DFT results

With SevenNet-l3i5 (machine-learned potential), we obtain for tetragonal MgTa$_{4}$Rh$_{5}$(110) (space group P4/mmm) (8.2 Å film) a surface energy γ of 1.43 J m⁻². With optB88-vdW, we obtain for orthorhombic CaO$_{3}$(010) (space group Aea2) (9.1 Å film) (remark: doubtful: it includes the strain energy of another functional's geometry) a surface energy γ of 0.88 J m⁻². With DFT-PBEsol, we obtain for rhombohedral BaIrIn$_{2}$(11$\bar{2}$0) (space group R3m) (9.3 Å film) a surface energy γ of 0.78 J m⁻². Calculations on tetragonal Ti$_{3}$Ni$_{5}$(110) (space group P4/mmm) (4.3 Å film) with DFT-PBEsol yield a surface energy γ of 2.02 J m⁻². With DFT-PBEsol, we obtain for the (110) surface of YScAuAg (space group F-43m) (9.8 Å film) a surface energy γ of 1.12 J m⁻². Calculations on cubic MgRuCoGe(110) (space group F$\bar{4}$3m) (14.6 Å film) with SevenNet-l3i5 (machine-learned potential) yield a surface energy γ of 1.40 J m⁻². With DFT-HSE06, we obtain for the (100) surface of TiSi (space group Cmmm) (5.4 Å film) (remark: doubtful: it includes the strain energy of another functional's geometry) a surface energy γ of 1.73 J m⁻². With DFT (LDA), we obtain for orthorhombic ZrTi$_{2}$WN$_{2}$(010) (space group Amm2) (6.9 Å film) (remark: doubtful: it includes the strain energy of another functional's geometry) a surface energy γ of 2.62 J m⁻². With DFT-r2SCAN, we obtain for the (001) surface of Ti2Sn (space group Cmcm) (8.9 Å film) a surface energy γ of 1.67 J m⁻². With r2SCAN+SOC, we obtain for rhombohedral SrCaNF(11$\bar{2}$0) (space group R3m) (9.0 Å film) a surface energy γ of 1.13 J m⁻². With HSE12, we obtain for tetragonal Mn$_{4}$Co$_{3}$Ni(100) (space group I4/mmm) (8.0 Å film) (remark: doubtful: it includes the strain energy of another functional's geometry) a surface energy γ of 1.16 J m⁻². With r2SCAN+SOC, we obtain for monoclinic Ge$_{2}$SnTe$_{4}$(110) (space group C2/m) (7.7 Å film) (remark: doubtful: it includes the strain energy of another functional's geometry) a surface energy γ of 0.21 J m⁻². With HISS, we obtain for orthorhombic SrAgZn$_{2}$In(100) (space group Imm2) (8.7 Å film) (remark: doubtful: it includes the strain energy of another functional's geometry) a surface energy γ of 0.76 J m⁻². With SevenNet-0 (machine-learned potential), we obtain for rhombohedral Pt$_{2}$NiSi$_{4}$(11$\bar{2}$0) (space group R$\bar{3}$m) (5.7 Å film) a surface energy γ of 0.92 J m⁻². Calculations on tetragonal CsRbCaCl$_{4}$(100) (space group I4mm) (13.3 Å film) with DFT-PBEsol yield a surface energy γ of 0.17 J m⁻². Calculations on orthorhombic MgRuGa(100) (space group Amm2) (14.7 Å film) with r2SCAN+SOC (remark: doubtful: it includes the strain energy of another functional's geometry) yield a surface energy γ of 1.37 J m⁻². With EAM (force field), we obtain for the (100) surface of AuCu3 (space group I4/mmm) (7.4 Å film) a surface energy γ of 1.43 J m⁻². With DFT-HSE06, we obtain for hexagonal YTlSSe(11$\bar{2}$0) (space group P6$_{3}$mc) (10.1 Å film) a surface energy γ of 0.56 J m⁻². Calculations on the (110) surface of Co4Pt5Ni (space group P4/mmm) (3.8 Å film) with DFT-r2SCAN yield a surface energy γ of 2.18 J m⁻². With r2SCAN+D3(BJ)+SOC, we obtain for orthorhombic SrCaAuAl(110) (space group Amm2) (7.8 Å film) (remark: doubtful: it includes the strain energy of another functional's geometry) a surface energy γ of 0.79 J m⁻². Calculations on the (101) surface of MgHf2Ir3 (space group P4/mmm) (6.0 Å film) with DFT-r2SCAN yield a surface energy γ of 2.39 J m⁻². With DFT (LDA), we obtain for the (110) surface of Ba2MgSO6 (space group Fm-3m) (11.0 Å film) (remark: doubtful: it includes the strain energy of another functional's geometry) a surface energy γ of 1.22 J m⁻². With DFT-PBEsol, we obtain for rhombohedral VZrCN(11$\bar{2}$0) (space group R$\bar{3}$m) (7.7 Å film) a surface energy γ of 2.65 J m⁻². Calculations on cubic MnRuNiGa(110) (space group F$\bar{4}$3m) (4.1 Å film) with DFT-PBEsol yield a surface energy γ of 2.08 J m⁻².